Computed values

Within HSE12s, CoRhCu2Al4 in Cmm2, #35 is found to have a calculated energy gap of 0.00 eV.